HoSnGe [Cmcm] / DFT (r2SCAN) / 4s orbital population per Ge atom (occupied states): 1.4 / occupied Ge 4s band center relative to the Fermi level: -8.35 eV / 4p orbital population per Ge atom (occupied states): 2.8 / occupied Ge 4p band center relative to the Fermi level: -2.68 eV
K2Sn(SO4)2 [R-3m] / DFT (r2SCAN) / 3p orbital population per S atom (occupied states): 1.2 / occupied S 3p band centre relative to the VBM: -6.60 eV / 2p orbital population per O atom (occupied states): 4.9 / occupied O 2p band centre relative to the VBM: -3.35 eV
Ge₂Hf₂Mn [C2/m] / DFT (r2SCAN) / 5d orbital population per Hf atom (occupied states): 3.2 / occupied Hf 5d band center relative to the Fermi level: -2.38 eV / 3d orbital population per Mn atom (occupied states): 5.8 / occupied Mn 3d band center relative to the Fermi level: -2.60 eV / 4s orbital population per Ge atom (occupied states): 1.3 / occupied Ge 4s band center relative to the Fermi level: -9.65 eV
CeO₄ScSr [Cmc2₁] / r2SCAN+U / 5d orbital population per Ce atom (occupied states): 1.2 / occupied Ce 5d band centre relative to the VBM: -4.13 eV / 4f orbital population per Ce atom (occupied states): 1.2 / occupied Ce 4f band centre relative to the VBM: -0.34 eV / 3d orbital population per Sc atom (occupied states): 1.2 / occupied Sc 3d band centre relative to the VBM: -4.26 eV
Au₅Mg₆Zn [Immm] / DFT (r2SCAN) / 5d orbital population per Au atom (occupied states): 9.8 / occupied Au 5d band center relative to the Fermi level: -5.13 eV / 3d orbital population per Zn atom (occupied states): 10 / occupied Zn 3d band center relative to the Fermi level: -7.73 eV
P₆Si₂Sr₅ [Pbam] / r2SCAN+rVV10 / 3p orbital population per Si atom (occupied states): 2.5 / 3p orbital population per P atom (occupied states): 4.4 / occupied P 3p band centre relative to the VBM: -2.08 eV
Eu₅Pt₂ [C2/c] / DFT (r2SCAN) / 5d orbital population per Eu atom (occupied states): 1.5 / occupied Eu 5d band center relative to the Fermi level: -1.95 eV / 4f orbital population per Eu atom (occupied states): 6.8 / occupied Eu 4f band center relative to the Fermi level: -0.46 eV / 5d orbital population per Pt atom (occupied states): 9.0 / occupied Pt 5d band center relative to the Fermi level: -3.25 eV
C₁₂H₁₃BN₈ [P2₁] / r2SCAN+rVV10 / 2p orbital population per C atom (occupied states): 2.7 / occupied C 2p band centre relative to the VBM: -4.95 eV / 1s orbital population per H atom (occupied states): 0.7 / occupied H 1s band centre relative to the VBM: -6.75 eV / 2p orbital population per B atom (occupied states): 1.5 / occupied B 2p band centre relative to the VBM: -6.84 eV